Calculated properties

Compound; Space group; System; Method; Remark; Result; measured
Pt2AuPb4; R-3m; (0001) surface; DFT-r2SCAN; -; work function Φ 3.81 eV; -
YAlC; #63; -; optB86b-vdW; -; "density 4.37 g/cm3; formation energy ΔEcp relative to the most competing phases -14 meV/atom; density of states at the Fermi level 0.13 per eV per atom"; -
BaSr2Y2Cu2PtO10; #8; temperature: 300; Boltzmann equation in PET-OMat, on a structure that the potential relaxed and DFT didn't; -; "mode-averaged relative phonon linewidth ⟨Γ/ω⟩ (MLFF + BTE, 300 K) 5.16 %; wave-like tunneling fraction of κL at 300 K from the Boltzmann transport equation with a machine learning potential 33.82 %; fraction of the scattering of heat-carrying phonons arising from four-phonon (4ph) processes at 300 K in a Boltzmann transport calculation with a machine learning interatomic potential (MLIP) 10.5 %; phonon MFP at 50% of cumulative κL at 300 K from the Boltzmann transport equation with an MLIP 3.5 nm"; -
Al7BN8; #8; -; DFT-HSE06; -; formation energy -1.35 eV atom⁻¹; -
CaFeOSe; #62; -; r²SCAN, Reuss's bound at 300 K; -; r2SCAN-calculated K_Reuss at 300 K 62.4 GPa; -
α-cristobalite SiO2; #92; -; DFT-r2SCAN; -; "density 2.32 g/cm3; formation energy ΔEcp relative to the most competing phases 7 meV/atom; crystal binding energy relative to isolated atoms 6.46 eV atom⁻¹"; density 2.26 g/cm³ (cristobalite, X-ray density, phase in fly ash sintered at 1200 C, X-ray diffraction), cohesive energy 6.4 eV per atom (α-cristobalite)
L12 MnPt3; Pm-3m; -; DFT-r2SCAN; -; "density 17.79 g/cm3; formation energy ΔEcp relative to the most competing phases -40 meV/atom; crystal binding energy relative to isolated atoms 5.56 eV atom⁻¹; density of states at the Fermi level 0.72 per eV per atom"; -
Sc4C2S; Cmcm; -; DFT-r2SCAN; -; bulk modulus B 120 GPa; -
La2Ru2Si2C; C2/m; -; DFT-r2SCAN; -; bulk modulus B 106 GPa; -
AgZn2GaSe2S2; Cm; -; Boltzmann equation in r²SCAN+rVV10; -; "fractional contribution of intermode tunnelling to κph at T = 300 K from the phonon Boltzmann equation in r2SCAN 4.98 %; lattice thermal conductivity anisotropy ratio κ_max/κ_min at 300 K (BTE, r2SCAN) 1.69; lowest directional κL at 300 K (r2SCAN, phonon BTE) 1.49 W/(m·K); mean phonon Γ/ω at 300 K (r2SCAN BTE) 2.62 %; average κL at 300 K (BTE, r2SCAN) 1.93 W/(m·K)"; -
Sc5As2; C2/c; (201) surface; DFT-r2SCAN; -; work function Φ 3.27 eV; -
o-YMnO3; -; -; DFT-r2SCAN; -; magnetic moment per atom 0.00 Bohr magnetons per atom; YMnO3 (hexagonal, P63cm): saturation moment per atom 0.04 μB (in a saturating field, average per Mn over oxygen-deficient strained film on Al2O3 with coexisting ferromagnetic and antiferromagnetic regions, SQUID magnetometry)
Sc3Cu4Si4; #71; -; DFT-r2SCAN; -; "shear modulus G 90 GPa; Young's modulus 218 GPa"; -
kesterite Ag2ZnSnTe4; -; temperature: 300; DFT-HSE06; -; lattice thermal cond. κ_latt ∥ c (T = 300 K, HSE06, Boltzmann eq.) 1.83 W/(m·K); -
Ti3PdC2; #194; -; DFT-r2SCAN; the magnetic order is undecided; magnetic moment per atom 0.07 Bohr magnetons per atom; -
InSb3S6; #11; -; DFT-HSE06; -; calculated minimum direct energy gap 1.09 eV; -